Calculated properties

- α-quartz SiO2 (space group P3221), Ga on Si's site next to Ge on Si's site, charge +1, spin 1, about C1 symmetry, nucleus: Ga with 4 O at 1.73 to 1.95 Å, part of the defect, 1.95 Å from the atom with the most spin: hybrid DFT (HSE06) (remark: the isotropic part lacks core polarization) isotropic hyperfine parameter a(⁶⁹Ga) -71.3 MHz, b(⁶⁹Ga) (axial hf term, A∥ = a + 2b) 1.19 MHz
- gaseous CF3SF5, name: trifluoromethylsulfur pentafluoride: G0W0@ωB97X-D3(BJ)//ωB97X-D3(BJ) (remark: not checked against measurements) binding energy of the occupied level numbered 8 from the HOMO, degenerate sets counted once 21.5 eV, binding energy of the occupied level numbered 9 from the HOMO, degenerate sets counted once 22.0 eV, binding energy of the occupied level numbered 10 from the HOMO, degenerate sets counted once 22.7 eV, binding energy of the occupied level numbered 11 from the HOMO, degenerate sets counted once 24.6 eV, binding energy of the occupied level numbered 12 from the HOMO, degenerate sets counted once 27.1 eV, binding energy of the occupied level numbered 13 from the HOMO, degenerate sets counted once 38.6 eV
- bilayer of GaSe-type GaInS2 (S-Ga-In-S from the bottom) on GaSe-type GaInS2 (S-In-Ga-S from the bottom) in AbbA BccB stacking, sites labeled bottom to top, uppercase for anions and lowercase for cations: r²SCAN+rVV10 (remark: not checked against measurements) valence band edge vs. the vacuum level above the top surface (at 0.14 of the way along Γ→K) -6.542 eV, layer 1 character of the valence-band maximum (bottom layer = 1) 50 %, layer 2 character of the valence-band maximum (bottom layer = 1) 50 %, conduction band minimum at Γ relative to the top vacuum level -4.527 eV, fraction of the CBM state localized on layer 1 from the bottom 48 %, fraction of the CBM state localized on layer 2 from the bottom 52 %
- AlGa$_{3}$P$_{4}$ (space group P$\bar{4}$3m, No. 215), interstitial O (O$_{\mathrm{i}}$), alloy with ordered site occupancies: r²SCAN with HSE06 band edges (remark: a charge may not be stable; a lower state may be missing) (-2/0) defect level above the top of the valence band 2.09 eV, (-2/0) defect level below the bottom of the conduction band 0.20 eV
- adsorbed Co monomer on compressively strained Cu(110) (1.5%, biaxial): r²SCAN+rVV10 d$_{min}$(adatom–Cu) at the saddle point of the lowest-energy hopping path 2.34 Å, adatom height at the transition state of the easiest hop, relative to the clean surface's outermost atom 0.89 Å, Bader charge in the transition state (TS) of the easiest hop 0.16 e, magnitude of the adatom's Hirshfeld spin moment at the transition state of the lowest-barrier hop 2.08 μB
- hydroxylated ($\bar{1}$11) surface of monoclinic HfO$_{2}$ with 2.3 terminal OH/nm² and 2.3 bridging OH/nm², band of the Hf-O stretch of O bonded to Hf and Mo (mixed with the antisymmetric Hf-O stretch of O bonded to three Hf and Mo; Mo-O stretch of O bonded to three Hf and Mo; one mode per cell) at the reacting site before the step O-MoO2Cl* + H2O → O-MoO2(OH)* + HCl (earlier: MoO2Cl2 binds at O-H and loses Cl as HCl), supercell cross-section 1.3 nm²: DFT (PBEsol) mean bond distance of the stretching bonds 2.196 Å
- the reaction Zr(CH3O)(MeCp)2(CH3)* → Zr(CH3O)(MeCp)(CH3)* + (MeCp)* on Al-terminated D023-ZrAl3(110): optB88-vdW//rev-vdW-DF2 (remark: this method puts whole depositions too far uphill) ΔE of reaction with adsorbates at infinite separation -0.57 eV
- gaseous InMe2(PH3), name: dimethyl(phosphine)indium: binary-encounter-Bethe (BEB) theory on Hartree-Fock orbitals with an ωB97M-V threshold (remark: this method missed its lab check) maximum of the total ionization cross section σ$_{ion}$(E) for electron collisions 15.6 Å²